{"compound": "corundum (aluminum(III) oxide)", "system": "Mg–Ga complex (MgAl–GaAl), charge 0, spin 1/2, about C1 symmetry, nucleus: Al with 6 O at 1.83 to 2.00 Å, 1.95 Å from the atom with the most spin", "method": "r2SCAN on HSE06 geometries", "remark": "the isotropic part lacks core polarization", "isotropic ²⁷Al hyperfine coupling a [MHz]": -12.3, "axial ²⁷Al hyperfine coupling b (A∥ = a + 2b) [MHz]": 0.63}